DFT results

Task: estimate the PBEsol result for monoclinic HfNbCrN3 [C2].
Answer: density of states N(E) averaged over approximately E_F ± 0.4 eV 0.465 states/eV per atom, spin polarization near E_F 9.17 % and largest on-site spin moment 2.007 μ_B

Q: What does PBEsol give for tetragonal Ni12In2AlGa [I4/mmm] (-1.6% biaxial strain in the (001) plane)?
A: The density of states N(E) averaged over approximately E_F ± 0.4 eV is 1.037 states/eV per atom, the spin polarization near E_F is -25.12 %, the largest on-site spin moment is 0.309 μ_B, the ΔE vs. the undeformed cell is 4.055 meV per atom and the mean in-plane normal stress in the tension-positive convention is -3.353 GPa.

Task: estimate the HSE06+D3(BJ) result for monoclinic TiTa2WS8 [P2/m].
Answer: density of states N(E) averaged over approximately E_F ± 0.4 eV 0.346 states/eV per atom

Task: estimate the r2SCAN result for triclinic MgGeSbAs [P1].
Answer: density of states N(E) averaged over approximately E_F ± 0.4 eV 0.161 states/eV per atom and ΔE relative to the I212121 configuration 56.44 meV per atom

Task: estimate the PBEsol result for orthorhombic MnCoSi [Pnma].
Answer: density of states N(E) averaged over approximately E_F ± 0.4 eV 0.726 states/eV per atom, spin polarization near E_F -19.22 % and largest on-site spin moment 2.667 μ_B
Experimentally, it has an ordered moment of 3 μB (TiNiSi type, for Mn, approximate).

Q: What does WC give for orthorhombic HfPd [Pmma]?
A: The density of states N(E) averaged over approximately E_F ± 0.4 eV is 0.887 states/eV per atom.

Task: estimate the HSE06 result for tetragonal BaSrCo4P8 [P4/mmm] (+3% biaxial strain in the (001) plane).
Answer: density of states N(E) averaged over approximately E_F ± 0.4 eV 0.243 states/eV per atom

Q: What does HSEsol give for rhombohedral ordered Cr3Sn0.5Si0.5 [R-3]?
A: The density of states N(E) averaged over approximately E_F ± 0.4 eV is 0.616 states/eV per atom.

Q: What does r2SCAN give for trigonal FePtF6 [P-31c] (spins alternating (0001) planes)?
A: The density of states N(E) averaged over approximately E_F ± 0.4 eV is 0.515 states/eV per atom, the spin polarization near E_F is 17.96 % and the largest on-site spin moment is 4.078 μ_B.

Task: estimate the BLYP result for orthorhombic Ir4CuNi3 [Fmm2].
Answer: density of states N(E) averaged over approximately E_F ± 0.4 eV 1.306 states/eV per atom

Task: estimate the PBEsol result for cubic Zr12In2BiPb [Fm-3] (remark: doubtful: the average over energy may be far from the value at the Fermi level itself, and can even change the other way).
Answer: density of states N(E) averaged over approximately E_F ± 0.4 eV 1.202 states/eV per atom

Task: estimate the HSE06 result for tetragonal CaFeNiSi2 [I-4m2].
Answer: density of states N(E) averaged over approximately E_F ± 0.4 eV 0.266 states/eV per atom

Q: What does TASK give for tetragonal ZrRe2Pd9 [P4/mmm]?
A: The density of states N(E) averaged over approximately E_F ± 0.4 eV is 0.389 states/eV per atom, the spin polarization near E_F is 72.59 % and the largest on-site spin moment is 2.792 μ_B.

Task: estimate the PBEsol result for tetragonal TaAg2Al2Ge [I4/mmm] (on the lattice of TaNi2Al2Ge).
Answer: density of states N(E) averaged over approximately E_F ± 0.4 eV 0.467 states/eV per atom

Task: estimate the r2SCAN+D3(BJ) result for orthorhombic Nb2SnMoSe8 [Pmm2].
Answer: density of states N(E) averaged over approximately E_F ± 0.4 eV 0.583 states/eV per atom

Q: What does r2SCAN give for orthorhombic VGeO4 [Pmmm]?
A: The density of states N(E) averaged over approximately E_F ± 0.4 eV is 0.249 states/eV per atom, the spin polarization near E_F is 99.51 %, the largest on-site spin moment is 0.998 μ_B and the ΔE relative to the I41md configuration is 10.88 meV per atom.

Task: estimate the PBEsol result for Hf3ZrSb2As2 [P-6m2].
Answer: density of states N(E) averaged over approximately E_F ± 0.4 eV 0.270 states/eV per atom and ΔE relative to the P3m1 configuration 0.000 meV per atom

Task: estimate the r2SCAN result for CoPd2Ni9 [P4/mmm].
Answer: density of states N(E) averaged over approximately E_F ± 0.4 eV 1.128 states/eV per atom, spin polarization near E_F -75.00 % and largest on-site spin moment 2.064 μ_B

Q: What does HSE12s give for Ti2FePd9 [P4/mmm] (+4.5% shear strain between [001] and [100])?
A: The density of states N(E) averaged over approximately E_F ± 0.4 eV is 0.196 states/eV per atom, the spin polarization near E_F is 8.29 % and the largest on-site spin moment is 4.111 μ_B.

Task: estimate the SCAN+rVV10 result for trigonal In3NAs2 [P3m1] (at 3 GPa).
Answer: density of states N(E) averaged over approximately E_F ± 0.4 eV 0.105 states/eV per atom

Q: What does PBEsol give for monoclinic Ba5YC6 [C2/m] (-1.5% uniaxial strain along [010])?
A: The density of states N(E) averaged over approximately E_F ± 0.4 eV is 1.151 states/eV per atom, the ΔE vs. the undeformed cell is 0.522 meV per atom and the uniaxial tensile stress (negative in compression) is -0.405 GPa.

Task: estimate the vdW-DF-cx result for orthorhombic Nb6MoRu [Cmmm].
Answer: density of states N(E) averaged over approximately E_F ± 0.4 eV 0.759 states/eV per atom

Q: What does optB88-vdW give for Zr5NbC5 [C2/m] (+0.75% uniaxial strain along [001])?
A: The density of states N(E) averaged over approximately E_F ± 0.4 eV is 0.344 states/eV per atom.

Q: What does optB88-vdW give for rhombohedral MoFeIrPb [R3m]?
A: The density of states N(E) averaged over approximately E_F ± 0.4 eV is 1.024 states/eV per atom and the largest on-site spin moment is 2.705 μ_B.